First-principles data

Within DFT-LDA, the (100) surface of KMoPO5Cl [P4/nmm] (12.9 Å film) is found to have a largest spin moment on one atom of 0.786 μB.
Within hybrid DFT (HSE06), the (010) surface plane of AsGa4N3 [#8] (5.0 Å thick film) (remark: doubtful: it includes the strain energy of another functional's geometry) is found to have a surface energy of 0.82 J/m2.
Neutral W on the Mn site in Mn2W [#227] (W-rich environment, 24 atoms per supercell) was studied in hybrid DFT (HSE06) (remark: doubtful: it includes the strain energy of another functional's geometry), where its formation energy equals 0.69 eV.
Within DFT (r2SCAN), Al8BaCa3 [#156] is found to have a density of states within about 0.4 eV of the Fermi level of 0.455 states/eV per atom.
Co4Ge6Sr [#121] was studied in DFT (PBEsol) (remark: without LO-TO splitting), where its highest zone-center phonon equals 342 cm-1.
Within r²SCAN+rVV10, a free-standing 2D crystal of S4SnTe is found to have an electron affinity of 5.14 eV.
P substituting for Se (next to 3 Pd) in a sheet of PdSnSe3 (1 in 12) was studied in DFT (r2SCAN), where its substitution energy equals 0.42 eV.
A sheet of Hf2ZrSnS8 [C2/m] (3 layers) was studied in optB86b-vdW, where its ionization potential equals 6.64 eV.
Within DFT (PBEsol), substitutional Sb on the Bi site (site 2 of 2) in Bi2IrLiO6 [#146] (substitution level 1/6) is found to have a substitution energy of 0.13 eV.
Au3Mn2 [#69] was studied in DFT (r2SCAN), where its density of states within about 0.4 eV of the Fermi level equals 0.372 states/eV per atom and its largest spin moment on one atom equals 4.113 μB.
Within DFT-LDA, LiSe2TlZn [#12] is found to have a theoretical band gap of 1.40 eV.
H3Lu3SeTe2 [#155] was studied in PET-OMAD-S (machine-learned potential), where its formation energy equals -1.06 eV/atom.
The neutral As vacancy in As2Ca6Ni [#189] (27-atom supercell) was studied in DFT (r2SCAN), where its mean outward shift of the defect site's first shell of neighbours equals 0.089 Å and its largest shift of a host atom equals 0.175 Å.
The (110) surface plane of Ag3F8Zn2 [#12] (11.1 Å thick film) was studied in hybrid DFT (HSE06), where its theoretical smallest direct gap equals 0.187 eV.
Within DFT (PBEsol), the (11-20) surface plane of CoFeMn2 [#160] (7.3 Å thick film) (remark: doubtful) is found to have a mean distance to the nearest neighbour of 2.343 Å, a distance between the film's outermost nuclei of 6.579 Å and a shortest distance between two atoms of 2.295 Å.
The (0001) surface plane of BMg3N3 [#176] (8.9 Å thick film) was studied in DFT (PBEsol), where its theoretical band gap equals 1.93 eV.